Computed values

r²SCAN run on amorphous In-Ga oxide (In:Ga = 3:1), O atom (bonded to 3 In; 2.53 Å from the defect) at an O vacancy holding two H (charge 0; as two H on metals; the missing O was bonded to 2 In and 2 Ga; nearest metals Ga at 1.8 Å, In at 2.3 Å, Ga at 2.5 Å, In at 2.6 Å and Ga at 3.5 Å) (remark: not checked against measurements; a learned potential made the glass; with the core hole its sign may differ) finished: initial-state O 1s binding-energy shift (relative to its element's mean in the defect-free film) = 0.04 eV, initial-state O 1s binding-energy shift (relative to the same atom without the defect) = 0.32 eV